PBEsol ΔSCF on r2SCAN+rVV10 geometries gives a Sn atom (in C4H13N2OSn; bonded to 2 N and O, and to 2 O of the surface) of the adsorbed product of the step O-Sn(NMe2)3* + H2O → O-Sn(NMe2)2(OH)* + HNMe2 (earlier: Sn(NMe2)4 binds at O-H and loses NMe2 as HNMe2) on monoclinic HfO2(-111) hydroxylated to 2.3 bridged and 2.3 terminal OH groups/nm² (adsorbed at a surface density of 0.76 × 10¹⁴ per cm²) (remark: its lab check passed, but had no case like this; its calibration, in a metal, may not carry over; the product may have lower forms) a binding energy E_b of the tin 3d5/2 level with respect to the vacuum level of the surface without adsorbates (calibrated to one measured line) of 491.42 eV.
PBEsol ΔSCF on HSE06 geometries gives an added Sn atom (bonded to 6 O at 2.02 to 2.15 Å; 3.3 Å into the amorphous InGaZnO4 from the interface) at Sn on Ga's site (charge +1; 3.3 Å into the amorphous InGaZnO4 from the interface) in a stack of bilayer of a-HfO2 on top of a-InGaZnO4 (remark: atoms' shifts narrowly missed their lab check; one small model of the interface; includes a wider rearrangement of the stack) a Sn 3d5/2 core-level binding energy referenced to the a-InGaZnO4 VBM (calibrated against one experimental line) of 485.26 eV.